Simulation summary

- 3C-SiC [F-43m], +0.5% biaxial strain in the (110) plane: HSE06+BSE 589 nm refractive index with excitonic contributions included 2.753 [measured: unstrained SiC (cubic, F-43m): refractive index = 2.65 (at 589 nm)]
- La2CaBaO5 [Immm]: PBEsol (remark: doubtful) hole eff. mass (directional harmonic avg.) 0.957 m0